Calculated properties

Compound	System	Theory	Remark	Gallium-71 quadrupolar coupling C_Q [MHz]
amorphous In-Ga-Zn oxide (In:Ga:Zn = 1:3:6)	Ga atom (bonded to 4 O; 2.52 Å from the defect) at an O vacancy (charge +2; the missing O was bonded to 2 Ga and 2 Zn; nearest metals Zn at 2.1 Å, Ga at 2.5 Å, Zn at 2.5 Å, Ga at 3.3 Å and Ga at 3.3 Å)	HSE06 on r²SCAN geometries	such values missed their lab check; a learned potential made the glass; includes a lasting rearrangement of the glass	28.6